First-principles data

compound & symmetry & system & theory & isotropic part of the surface stress tensor (positive for tension) [N/m] \\
\hline
CoAl6(111) surface & Cmcm & top layer Al, then Al, Al and Al & r²SCAN & 2.8 \\
Y4AlN3(10-12) surface & P63/mmc & top layer a half layer of Y, then N, Al, a half layer of Y, YN, a half layer of Y, Y, 2 N, N, Al, Y, a half layer of Y and YN & r²SCAN & 2.0 \\
stannite CCdTS(001) surface & I-42m & top layer a half layer of Cu, then 2 S & r²SCAN & -0.1 \\
NbO2 (niobium(IV) oxide) & P21/c & (010) facet, top layer O, then O and Nb & r²SCAN & 0.2 \\
PdSeO4 (palladium(II) selenate) & C2/c & (021) facet, top layer O, then a half layer of Pd and Se & r²SCAN & 0.2 \\
RhIn2 & P4/mmm & (111) surface, ending in RhIn2 over RhIn2 & r²SCAN & 2.4 \\
BiPdSe & P213 & (110) surface, ending in Se over Pd & r²SCAN & 0.9 \\
SrZn2 & Imma & (110) surface, ending in half a plane of Sr over Zn & r²SCAN & 0.2 \\
V3Co20B6(100) surface & Fm-3m & top layer a half layer of V, then B & r²SCAN & 1.6 \\
half-Heusler MgAuSn & F-43m & (100) surface, ending in half a plane of Au over MgSn & r²SCAN & 0.2 \\
Cr2TiTe4(20-1) surface & C2/m & top layer Te, then Cr & r2SCAN+rVV10 & 0.8 \\
Fe10Si(112) surface & C2/m & top layer Fe10Si, then Fe10Si & r²SCAN & 1.6 \\